Compound, System, Theory, Remark, Result
amorphous HfO2 with 6.7 F per nm², "reaction [C4H9S]* + MoCl5 → Cl* + [C4H9S]MoCl4 at a full inhibitor layer of butanethiol (bound by BuSH + F* → C4H9S* + HF; 4.2 per nm²), less one molecule per cell,, 1.19 nm² cell", optB88-vdW//r2SCAN+rVV10, "not checked against measurements; from a constrained structure, not a true saddle; one patch of a glass that a learned potential made; the slab has a lower form; the top may be a constrained point on the way into the layer", energy of the transition state with respect to the separated reactants -0.64 eV
"amorphous Si₃N₄ film surface with NH₂ and NH site densities of 4.3 and 4.3 nm⁻², respectively", "reaction N-H* + MoCl5 → N-MoCl4* + HCl at a full inhibitor layer of phenol (bound by phenol → C6H5O* + H*; 1.7 per nm²), less one molecule per cell,, A = 1.16 nm² per cell", r2SCAN+rVV10, not checked against measurements; its edge-sharing tetrahedra may be unusually reactive; one patch of a glass that a learned potential made; the slab has a lower form, "energy of the transition state with respect to the separated reactants -0.93 eV; inhibitor-induced shift in transition-state energy (inhibited minus uninhibited surface, each at its best site) 0.06 eV; final-state energy with products adsorbed, relative to reactants at infinite separation -1.26 eV; ΔEr for non-interacting reactants going to non-interacting products -0.92 eV"
"methylated amorphous SiO2 (a model of SiOCH), with 2.8 Si-CH3 and 1.4 OH per nm²", "reaction Ru(acac)2(CO)2 → Ru(acac)2(CO)* + CO (Ru(acac)2(CO)2 = bis(acetylacetonato)dicarbonylruthenium) at a full inhibitor layer of acetic acid (bound by AcOH + OH* → C2H3O2* + H2O; 0.7 per nm²), 1.45 nm² cell", HSE06-D3(BJ)//r2SCAN+rVV10, not checked against measurements; one patch of a glass that a learned potential made; the slab may have a lower form, "energy of the transition state with respect to the separated reactants 0.93 eV; inhibitor-induced shift in transition-state energy (inhibited minus uninhibited surface, each at its best site) 0.42 eV; final-state energy with products adsorbed, relative to reactants at infinite separation 0.66 eV; ΔEr for non-interacting reactants going to non-interacting products 0.98 eV"
bare W(110), "reaction [C6H5N]H* + Y(MeCp)3 → [C6H5N]Y(MeCp)2* + MeCpH (Y(MeCp)3 = tris(methylcyclopentadienyl)yttrium) at a full inhibitor layer of aniline (bound by aniline → C6H6N* + ½ H2; 2.7 per nm²), 1.48 nm² cell, gas at 10 Pa", transition-state theory on r2SCAN+rVV10, not checked against measurements; with estimated vibrations, "log10 of the frequency factor for reaction of the adsorbed molecule in s⁻¹ at 250 °C 11.4; log10 k_fwd (k_fwd in s⁻¹, adsorbed reactant) at 250 °C -4.9"